PBEsol run on RhCo (P3m1) finished: volume per atom = 12 Å³ per atom